Calculated properties

formula, space group, system, functional, remark, γ_surf [J m⁻²]
Fe4Rh5Cu, "P4/mmm, No. 123", "(101) slab, 11.7 Å thick film", r²SCAN+rVV10, doubtful: it includes the strain energy of another functional's geometry, 2.83
Nb2Rh3Zn, "P4/mmm, No. 123", "(110) slab, 4.1 Å thick film", hybrid DFT (HSE06), doubtful: it includes the strain energy of another functional's geometry, 2.10
Ag2TeS3, "Cc, No. 9", "(010) slab, 17.0 Å thick film", SevenNet-0 (machine-learned potential), -, 0.15
NaLaSe2, "R-3m, No. 166", "(11-20) slab, 13.0 Å thick film", MACE-MPA-0 (machine-learned potential), -, 0.68
CrAl2, "I4_1/amd, No. 141", "(001) slab, 11.5 Å thick film", DFT (PBEsol), -, 1.80
CuHgInTe3, Cm, "(010) surface, 4.4 Å film", PET-OMat-S (machine-learned potential), -, 0.18
Co2Ni, I41/amd, "(001) surface, 10.3 Å film", DFT (r2SCAN), doubtful: it includes the strain energy of another functional's geometry, 2.43
Sn5BiSe6, "C2/m, No. 12", "(010) slab, 12.4 Å thick film", PET-OMat-S (machine-learned potential), -, 0.18